formula	space group	case	theory	remark	result	measured
NaNbS3	R3m	-	PET-OMat-S+D3(BJ) (machine-learned potential)	-	volume 22.8 Å³/atom	-
Li7Pb2	Cmmm	Sb substituting for Pb (next to 13 Li and 1 Pb), 1 in 8	r2SCAN+rVV10	-	density of states within about 0.4 eV of the Fermi level 0.208 states/eV per atom	-
Mg₂CdZnO₄	Cm	indium on the cadmium site (site 2 of 2), 1 of 4 replaced	r2SCAN+D3(BJ)-ATM+SOC	doubtful: it includes the strain energy of another functional's geometry	substitution energy 0.47 eV	-
MgCdSe₂O₈	C2/m	-	rSCAN	-	computed band gap 2.84 eV	-
Cd₃SSeTe	P3m1	with -1.5% equibiaxial strain parallel to (0001) in the ordered crystal's frame	HSE	-	computed widest gap near the Fermi level 0.819 eV; computed gap between filled and empty levels 0.819 eV	-
NiAs-type zirconium monotelluride	-	-	GGA-PBE	-	lattice constant a 3.737 Å; lattice constant c 7.915 Å; density 7.593 g/cm³; mean distance to the nearest neighbour 2.927 Å; shortest distance between two atoms 2.927 Å	a = 3.953, c = 6.647 Å (NiAs type)
MgHg2	C2/m	(001) surface, 6.8 Å film	GGA-PBEsol	-	density of states within about 0.2 eV of the Fermi level 0.420 states/eV per atom	-
dhcp aluminum	-	substitutional germanium (site 1 of 2), +2% (0001) epitaxial strain, dopant fraction 1/36	GGA-PBEsol	-	lattice constant a 2.893 Å; lattice constant c 9.226 Å; mean distance from the doped site to its 12 nearest neighbours 2.882 Å; change in volume per atom 0.245 %	-
tin antimonide	P4/mmm	-	GGA-PBE	doubtful	mean Fermi velocity 11.35 10⁵ m/s	-
(100) orthorhombic perovskite strontium hafnate surface	Pnma	5.8 Å thick film	r2SCAN+D3(BJ)-ATM	-	ionization potential 5.14 eV	-
rhombohedral K2Sn2O3	R-3m	-	LDA	-	computed band gap 0.78 eV	-
stannite Cu2CdSnSe4	I-42m	neutral Cd-on-Sn antisite, 32-atom cell, from the pure elements	r²SCAN	doubtful: it includes the strain energy of another functional's geometry	formation energy 0.26 eV	-